Relaxed structures from a DFT study of W on Ge's site at the 30° Shockley partial in Ge (Fd-3m)

They can include metastable forms and reference structures, such as a clean host or a free molecule. Learned potentials proposed many of the starting structures, and made any amorphous part.

The defect in the dipole's cell (Ge575W, charge -2), relaxed in r2SCAN:
576
Lattice="21.4749 -19.7064 0.976 20.3655 19.7064 -0.8394 0 0 16.0607" pbc="T T T"
Ge 12.507 6.938 -0.276
Ge 12.51 9.423 -0.311
Ge 28.772 10.262 -0.301
Ge 17.233 6.143 -0.159
Ge 24.204 6.132 -0.151
Ge 26.514 6.944 -0.2
Ge 26.48 9.398 -0.21
Ge 14.849 10.24 -0.202
Ge 21.85 10.231 -0.152
Ge 14.864 12.713 -0.166
Ge 24.167 13.512 -0.151
Ge 21.974 2.857 -0.059
Ge 17.293 3.684 -0.094
Ge 24.28 3.679 -0.083
Ge 19.556 6.956 -0.138
Ge 19.529 9.415 -0.148
Ge 21.85 12.69 -0.118
Ge 17.207 13.52 -0.115
Ge 24.2 15.97 -0.081
Ge 17.259 15.984 -0.032
Ge 19.602 16.807 -0.021
Ge 19.793 -0.409 0.096
Ge 15.209 0.404 0.075
Ge 22.106 0.403 0.083
Ge 19.908 -2.865 0.197
Ge 12.942 -0.428 0.154
Ge 12.975 -2.898 0.282
Ge 26.941 -2.836 0.319
Ge 10.748 -6.297 0.449
Ge 29.327 -6.933 0.469
Ge 10.743 -3.891 0.452
Ge 8.409 -7.015 0.57
Ge 31.61 -5.954 0.642
Ge 6.137 -2.893 0.695
Ge 31.531 -3.392 0.78
Ge 33.983 -2.828 0.922
Ge 6.195 -0.408 0.872
Ge 3.936 0.427 0.97
Ge 41.257 -0.424 1.109
Ge 38.964 0.416 1.172
Ge 4.225 2.885 1.198
Ge 34.157 -0.37 1.287
Ge 6.597 3.686 1.28
Ge 29.732 0.215 1.381
Ge 6.645 6.153 1.372
Ge 34.561 3.785 1.461
Ge 34.586 6.223 1.514
Ge 8.995 6.938 1.588
Ge 29.96 7.027 1.642
Ge 32.25 3.077 1.709
Ge 29.945 9.461 1.672
Ge 11.342 10.276 1.663
Ge 9.598 -0.65 1.788
Ge 11.438 2.809 1.754
Ge 13.761 3.669 1.835
Ge 13.715 6.135 1.757
Ge 27.699 6.098 1.788
Ge 16.045 6.959 1.832
Ge 16.027 9.424 1.817
Ge 23.009 9.403 1.85
Ge 25.32 10.223 1.804
Ge 25.314 12.674 1.834
Ge 18.479 2.863 1.936
Ge 25.487 2.85 1.909
Ge 27.807 3.629 1.921
Ge 20.795 3.676 1.936
Ge 20.727 6.133 1.876
Ge 23.042 6.947 1.861
Ge 18.357 10.237 1.856
Ge 18.367 12.701 1.892
Ge 20.695 13.517 1.9
Ge 20.741 15.977 1.976
Ge 23.066 16.805 1.951
Ge 16.307 -0.416 2.134
Ge 23.384 -0.4 2.075
Ge 11.75 0.383 2.132
Ge 18.612 0.409 2.091
Ge 25.734 0.403 2.11
Ge 18.745 -16.817 2.18
Ge 21.071 -15.988 2.163
Ge 21.13 -13.527 2.24
Ge 21.1 -3.676 2.212
Ge 16.432 -2.872 2.224
Ge 23.416 -2.858 2.232
Ge 32.094 0.701 2.229
Ge 16.525 -12.674 2.289
Ge 23.457 -12.707 2.261
Ge 16.531 -10.225 2.321
Ge 23.482 -10.245 2.297
Ge 18.842 -9.409 2.286
Ge 18.828 -6.953 2.277
Ge 25.814 -6.959 2.341
Ge 14.178 -6.158 2.339
Ge 21.142 -6.134 2.272
Ge 14.137 -3.705 2.287
Ge 11.899 -9.452 2.442
Ge 25.809 -9.425 2.355
Ge 28.135 -6.12 2.439
Ge 28.165 -3.655 2.388
Ge 9.581 -3.007 2.426
Ge 30.491 -10.283 2.528
Ge 11.886 -7.014 2.469
Ge 32.819 -6.942 2.624
Ge 7.254 -6.214 2.6
Ge 7.274 -3.776 2.647
Ge 35.17 -6.151 2.807
Ge 7.572 0.376 2.796
Ge 35.208 -3.68 2.899
Ge 30.344 -2.476 2.859
Ge 37.577 -2.89 2.96
Ge 2.814 -0.427 2.97
Ge 0.525 0.414 3.03
Ge 37.792 -0.422 3.158
Ge 35.504 0.402 3.25
Ge 7.798 2.822 3.27
Ge 35.663 2.884 3.426
Ge 33.434 7.027 3.543
Ge 10.175 6.077 3.633
W 29.828 -0.027 3.676
Ge 10.172 3.581 3.687
Ge 31.043 3.932 3.663
Ge 31.099 6.32 3.659
Ge 12.512 6.936 3.736
Ge 12.51 9.42 3.701
Ge 28.79 10.241 3.714
Ge 29.046 2.489 3.799
Ge 26.529 6.948 3.789
Ge 26.487 9.403 3.794
Ge 14.847 10.242 3.814
Ge 14.86 12.715 3.844
Ge 14.959 2.854 3.886
Ge 21.99 2.858 3.946
Ge 17.284 3.678 3.92
Ge 24.302 3.662 3.91
Ge 17.224 6.139 3.855
Ge 24.222 6.12 3.857
Ge 19.549 6.953 3.874
Ge 19.526 9.414 3.863
Ge 21.848 10.232 3.86
Ge 21.856 12.692 3.893
Ge 17.201 13.522 3.904
Ge 24.176 13.512 3.859
Ge 24.219 15.972 3.927
Ge 27.244 -0.372 4.027
Ge 22.15 0.403 4.048
Ge 17.251 15.985 3.985
Ge 19.589 16.807 3.999
Ge 19.839 -0.408 4.082
Ge 15.086 0.402 4.119
Ge 22.205 -16.821 4.162
Ge 17.606 -15.984 4.209
Ge 24.547 -15.992 4.189
Ge 17.612 -3.686 4.23
Ge 19.917 -2.864 4.204
Ge 12.774 -0.453 4.229
Ge 17.658 -13.524 4.279
Ge 24.611 -13.531 4.272
Ge 19.975 -12.703 4.256
Ge 26.951 -12.723 4.345
Ge 19.993 -10.243 4.291
Ge 15.373 -9.409 4.339
Ge 22.313 -9.425 4.3
Ge 15.355 -6.961 4.334
Ge 22.307 -6.964 4.289
Ge 17.662 -6.14 4.284
Ge 24.627 -6.146 4.326
Ge 24.604 -3.685 4.259
Ge 12.975 -2.9 4.304
Ge 26.908 -2.833 4.315
Ge 13.076 -10.253 4.416
Ge 26.98 -10.256 4.375
Ge 29.319 -9.451 4.509
Ge 29.328 -6.976 4.47
Ge 10.7 -6.169 4.474
Ge 10.685 -3.706 4.484
Ge 8.406 -7.019 4.588
Ge 31.675 -6.175 4.64
Ge 31.69 -3.727 4.593
Ge 6.179 -2.924 4.7
Ge 6.39 -0.458 4.817
Ge 32.029 0.701 4.797
Ge 34.024 -2.876 4.914
Ge 4.085 0.406 4.933
Ge 34.195 -0.397 5.189
Ge 41.187 -0.425 5.155
Ge 38.891 0.413 5.217
Ge 4.246 2.874 5.2
Ge 6.609 3.674 5.276
Ge 6.652 6.143 5.377
Ge 34.564 3.781 5.454
Ge 34.584 6.218 5.527
Ge 32.267 3.025 5.55
Ge 9 6.927 5.602
Ge 27.794 3.599 5.701
Ge 29.948 7.025 5.703
Ge 29.942 9.458 5.719
Ge 11.354 10.229 5.705
Ge 11.406 2.792 5.785
Ge 13.703 6.122 5.777
Ge 27.689 6.079 5.767
Ge 16.036 6.949 5.847
Ge 16.025 9.415 5.829
Ge 25.318 10.217 5.812
Ge 25.722 0.362 5.922
Ge 25.485 2.826 5.911
Ge 18.481 2.864 5.943
Ge 13.742 3.651 5.854
Ge 20.796 3.676 5.935
Ge 20.727 6.134 5.884
Ge 23.043 6.946 5.859
Ge 23.006 9.401 5.859
Ge 18.356 10.232 5.868
Ge 18.372 12.695 5.901
Ge 25.307 12.669 5.853
Ge 20.699 13.516 5.909
Ge 29.961 -0.693 6.032
Ge 23.371 -0.416 6.045
Ge 20.75 15.976 5.982
Ge 23.076 16.809 5.955
Ge 16.342 -0.416 6.094
Ge 18.638 0.409 6.059
Ge 18.73 -16.82 6.2
Ge 21.059 -15.989 6.183
Ge 21.087 -3.682 6.228
Ge 16.435 -2.872 6.228
Ge 23.401 -2.872 6.227
Ge 21.121 -13.53 6.257
Ge 16.522 -12.678 6.3
Ge 23.449 -12.71 6.279
Ge 16.529 -10.228 6.336
Ge 23.475 -10.25 6.313
Ge 18.839 -9.413 6.303
Ge 18.822 -6.958 6.296
Ge 14.182 -6.162 6.347
Ge 21.135 -6.141 6.286
Ge 14.142 -3.709 6.307
Ge 11.577 0.357 6.253
Ge 11.897 -9.459 6.427
Ge 25.805 -9.441 6.37
Ge 11.889 -7.023 6.432
Ge 25.8 -6.979 6.35
Ge 28.134 -6.176 6.449
Ge 28.12 -3.717 6.353
Ge 30.492 -10.297 6.547
Ge 7.245 -6.22 6.62
Ge 9.547 -2.996 6.576
Ge 30.509 -2.997 6.593
Ge 32.848 -7.009 6.666
Ge 7.251 -3.784 6.695
Ge 35.176 -6.163 6.831
Ge 35.218 -3.686 6.917
Ge 2.877 -0.423 6.923
Ge 7.386 0.412 6.92
Ge 37.571 -2.886 6.983
Ge 0.585 0.415 6.991
Ge 37.661 -0.408 7.197
Ge 9.527 -0.644 7.252
Ge 35.333 0.451 7.271
Ge 7.761 2.844 7.304
Ge 35.63 2.912 7.446
Ge 31.136 3.705 7.642
Ge 33.419 7.012 7.558
Ge 10.154 3.585 7.712
Ge 10.167 6.076 7.657
Ge 31.122 6.166 7.666
Ge 12.521 9.395 7.735
Ge 28.769 10.259 7.728
Ge 28.859 2.853 7.79
Ge 12.511 6.919 7.766
Ge 26.516 6.931 7.775
Ge 26.479 9.39 7.8
Ge 14.855 10.23 7.831
Ge 14.971 2.857 7.898
Ge 17.289 3.686 7.929
Ge 24.279 3.663 7.894
Ge 17.229 6.144 7.868
Ge 24.207 6.121 7.862
Ge 19.552 6.957 7.884
Ge 19.525 9.417 7.878
Ge 21.846 10.233 7.871
Ge 14.877 12.703 7.858
Ge 21.847 12.692 7.909
Ge 17.215 13.517 7.914
Ge 24.162 13.518 7.871
Ge 24.196 15.974 7.946
Ge 22.118 0.397 8.028
Ge 29.029 0.394 7.976
Ge 21.971 2.853 7.952
Ge 17.272 15.98 7.992
Ge 19.61 16.808 8.008
Ge 19.799 -0.413 8.086
Ge 26.728 -0.43 8.054
Ge 15.205 0.407 8.097
Ge 22.22 -16.82 8.167
Ge 17.593 -15.988 8.23
Ge 24.561 -15.994 8.193
Ge 17.596 -3.688 8.246
Ge 19.901 -2.869 8.217
Ge 12.939 -0.427 8.179
Ge 17.649 -13.526 8.295
Ge 24.618 -13.534 8.28
Ge 19.969 -12.706 8.274
Ge 19.991 -10.246 8.307
Ge 22.311 -9.427 8.317
Ge 22.301 -6.967 8.303
Ge 24.623 -6.154 8.338
Ge 17.645 -6.145 8.3
Ge 24.581 -3.694 8.261
Ge 12.973 -2.898 8.311
Ge 26.907 -2.881 8.308
Ge 26.96 -12.732 8.356
Ge 26.983 -10.262 8.39
Ge 13.047 -10.246 8.432
Ge 15.359 -9.425 8.355
Ge 15.338 -6.974 8.352
Ge 29.323 -9.455 8.528
Ge 29.33 -6.977 8.493
Ge 10.747 -6.299 8.479
Ge 10.742 -3.892 8.482
Ge 8.408 -7.018 8.602
Ge 31.681 -6.171 8.646
Ge 31.707 -3.701 8.647
Ge 6.135 -2.893 8.724
Ge 34.053 -2.851 8.942
Ge 6.193 -0.408 8.9
Ge 3.932 0.426 8.997
Ge 41.254 -0.423 9.12
Ge 38.959 0.416 9.166
Ge 4.224 2.884 9.228
Ge 34.25 -0.384 9.344
Ge 6.596 3.683 9.312
Ge 6.644 6.15 9.405
Ge 34.55 3.77 9.499
Ge 34.576 6.21 9.546
Ge 8.996 6.93 9.626
Ge 32.242 3.01 9.695
Ge 29.95 7.02 9.67
Ge 29.939 9.457 9.705
Ge 11.353 10.241 9.719
Ge 9.598 -0.649 9.82
Ge 11.44 2.809 9.787
Ge 27.722 3.687 9.818
Ge 13.716 6.134 9.802
Ge 27.665 6.146 9.789
Ge 25.312 10.233 9.81
Ge 25.424 2.861 9.922
Ge 13.762 3.668 9.873
Ge 20.784 3.676 9.946
Ge 20.721 6.134 9.897
Ge 23.035 6.949 9.869
Ge 16.047 6.956 9.865
Ge 16.029 9.421 9.852
Ge 23.004 9.406 9.871
Ge 18.359 10.236 9.889
Ge 18.368 12.699 9.926
Ge 25.309 12.682 9.854
Ge 20.696 13.517 9.931
Ge 30.109 -0.435 9.988
Ge 25.523 0.402 10.029
Ge 18.47 2.862 9.957
Ge 20.742 15.977 10.009
Ge 23.066 16.805 9.983
Ge 16.306 -0.417 10.15
Ge 23.237 -0.421 10.075
Ge 18.611 0.407 10.093
Ge 18.748 -16.819 10.206
Ge 21.073 -15.99 10.191
Ge 21.075 -3.689 10.238
Ge 23.388 -2.875 10.243
Ge 11.753 0.382 10.163
Ge 21.13 -13.53 10.269
Ge 16.518 -12.686 10.32
Ge 23.457 -12.711 10.291
Ge 23.479 -10.248 10.327
Ge 18.835 -9.418 10.317
Ge 18.816 -6.963 10.307
Ge 21.128 -6.146 10.301
Ge 14.134 -3.707 10.316
Ge 16.429 -2.873 10.251
Ge 32.233 0.652 10.33
Ge 16.523 -10.235 10.351
Ge 25.809 -9.435 10.384
Ge 25.801 -6.971 10.366
Ge 14.175 -6.161 10.368
Ge 28.085 -3.688 10.376
Ge 11.893 -9.455 10.47
Ge 11.883 -7.016 10.499
Ge 28.132 -6.155 10.465
Ge 9.58 -3.006 10.456
Ge 30.412 -2.844 10.515
Ge 30.493 -10.292 10.568
Ge 7.251 -6.21 10.628
Ge 32.852 -6.989 10.681
Ge 7.273 -3.773 10.677
Ge 35.193 -6.173 10.839
Ge 7.569 0.375 10.827
Ge 35.24 -3.704 10.93
Ge 37.604 -2.9 10.991
Ge 2.81 -0.426 10.997
Ge 0.521 0.415 11.052
Ge 37.88 -0.437 11.188
Ge 35.625 0.399 11.269
Ge 7.799 2.822 11.302
Ge 35.686 2.887 11.452
Ge 33.423 7.016 11.574
Ge 10.174 3.58 11.721
Ge 31.092 3.889 11.677
Ge 10.178 6.076 11.67
Ge 31.085 6.298 11.687
Ge 28.785 10.251 11.741
Ge 28.862 2.89 11.833
Ge 12.511 6.941 11.786
Ge 26.491 7.002 11.785
Ge 12.509 9.431 11.765
Ge 26.469 9.443 11.808
Ge 28.884 0.405 11.882
Ge 14.964 2.85 11.92
Ge 24.254 3.686 11.925
Ge 17.228 6.136 11.887
Ge 24.197 6.143 11.879
Ge 19.553 6.95 11.905
Ge 19.529 9.412 11.895
Ge 14.851 10.24 11.852
Ge 21.85 10.231 11.889
Ge 14.863 12.712 11.89
Ge 21.856 12.691 11.924
Ge 17.205 13.518 11.942
Ge 24.177 13.509 11.89
Ge 21.952 2.865 11.969
Ge 17.288 3.675 11.952
Ge 17.253 15.981 12.03
Ge 24.22 15.97 11.959
Ge 19.593 16.806 12.036
Ge 19.784 -0.413 12.107
Ge 26.624 -0.422 12.076
Ge 15.098 0.4 12.149
Ge 22.07 0.409 12.07
Ge 22.209 -16.819 12.192
Ge 17.624 -15.98 12.239
Ge 24.551 -15.988 12.22
Ge 19.905 -2.868 12.235
Ge 17.665 -13.522 12.308
Ge 24.614 -13.526 12.303
Ge 19.981 -12.701 12.287
Ge 19.993 -10.242 12.321
Ge 22.313 -9.425 12.331
Ge 22.297 -6.966 12.319
Ge 17.654 -6.147 12.315
Ge 17.602 -3.693 12.26
Ge 24.561 -3.693 12.284
Ge 12.976 -2.9 12.334
Ge 26.876 -2.866 12.335
Ge 12.783 -0.453 12.259
Ge 26.956 -12.715 12.376
Ge 13.066 -10.259 12.446
Ge 26.985 -10.244 12.408
Ge 15.366 -9.418 12.369
Ge 15.348 -6.968 12.365
Ge 24.619 -6.152 12.356
Ge 29.326 -9.432 12.542
Ge 29.334 -6.947 12.506
Ge 10.7 -6.165 12.503
Ge 10.685 -3.703 12.514
Ge 8.405 -7.011 12.617
Ge 31.671 -6.094 12.632
Ge 31.675 -3.598 12.612
Ge 6.178 -2.923 12.731
Ge 6.386 -0.456 12.848
Ge 34.07 -2.858 12.933
Ge 32.321 0.663 12.876
Ge 4.079 0.408 12.965
Ge 41.212 -0.425 13.194
Ge 4.247 2.877 13.232
Ge 34.441 -0.416 13.253
Ge 38.926 0.415 13.263
Ge 6.611 3.68 13.307
Ge 6.655 6.151 13.409
Ge 34.579 3.782 13.48
Ge 32.282 3.005 13.59
Ge 34.587 6.22 13.556
Ge 9.003 6.94 13.632
Ge 30.276 -0.418 13.716
Ge 29.95 7.036 13.731
Ge 29.942 9.469 13.743
Ge 11.33 10.314 13.741
Ge 11.41 2.79 13.816
Ge 27.664 3.8 13.783
Ge 13.708 6.117 13.813
Ge 27.638 6.229 13.787
Ge 25.405 2.881 13.945
Ge 13.747 3.647 13.889
Ge 20.727 6.134 13.92
Ge 16.041 6.948 13.88
Ge 23.04 6.951 13.9
Ge 16.028 9.415 13.865
Ge 23.005 9.405 13.893
Ge 18.36 10.23 13.903
Ge 25.318 10.217 13.852
Ge 18.373 12.693 13.939
Ge 25.308 12.669 13.887
Ge 20.701 13.514 13.944
Ge 18.481 2.863 13.98
Ge 20.794 3.677 13.981
Ge 20.752 15.975 14.018
Ge 23.078 16.806 13.989
Ge 16.344 -0.418 14.135
Ge 23.198 -0.415 14.108
Ge 18.637 0.41 14.112
Ge 25.472 0.417 14.061
Ge 18.744 -16.816 14.232
Ge 21.07 -15.983 14.215
Ge 21.13 -13.523 14.289
Ge 16.528 -12.679 14.33
Ge 23.457 -12.698 14.311
Ge 23.484 -10.235 14.344
Ge 18.839 -9.413 14.334
Ge 18.818 -6.959 14.327
Ge 21.131 -6.142 14.321
Ge 14.143 -3.708 14.338
Ge 21.078 -3.685 14.26
Ge 16.437 -2.874 14.262
Ge 23.39 -2.866 14.274
Ge 11.583 0.356 14.285
Ge 16.528 -10.229 14.366
Ge 25.815 -9.417 14.402
Ge 25.815 -6.948 14.383
Ge 14.183 -6.161 14.378
Ge 28.105 -3.638 14.391
Ge 11.897 -9.452 14.456
Ge 11.889 -7.017 14.461
Ge 28.147 -6.116 14.48
Ge 30.492 -10.277 14.58
Ge 9.548 -2.995 14.606
Ge 30.434 -2.77 14.55
Ge 32.797 -6.88 14.728
Ge 7.245 -6.217 14.651
Ge 7.251 -3.781 14.726
Ge 35.166 -6.148 14.867
Ge 35.189 -3.681 14.978
Ge 37.557 -2.884 15.02
Ge 2.88 -0.424 14.961
Ge 0.59 0.416 15.037
Ge 7.387 0.413 14.95
Ge 9.529 -0.643 15.28
Ge 37.717 -0.412 15.255
Ge 7.762 2.845 15.334
Ge 35.413 0.452 15.362
Ge 28.873 0.672 15.352
Ge 35.646 2.918 15.476
Ge 33.431 7.028 15.586
Ge 10.155 3.588 15.739
Ge 31.159 3.728 15.683
Ge 10.168 6.082 15.683
Ge 31.136 6.187 15.69
Ge 28.815 3.067 15.786
Ge 14.976 2.852 15.931
Ge 26.721 -0.381 16.031
Ge 22.223 -16.817 16.202
Ge 24.564 -15.989 16.225
Ge 17.605 -15.98 16.258
Ge 17.658 -13.519 16.327
Ge 24.622 -13.526 16.312
Ge 19.977 -12.698 16.304
Ge 19.999 -10.236 16.337
Ge 22.32 -9.414 16.348
Ge 22.316 -6.951 16.335
Ge 17.649 -6.141 16.333
Ge 17.602 -3.685 16.28
Ge 24.607 -3.658 16.306
Ge 26.963 -12.718 16.386
Ge 26.988 -10.244 16.422
Ge 15.365 -9.418 16.385
Ge 15.342 -6.968 16.383
Ge 24.64 -6.126 16.374
Ge 13.054 -10.233 16.461
Ge 29.325 -9.422 16.554
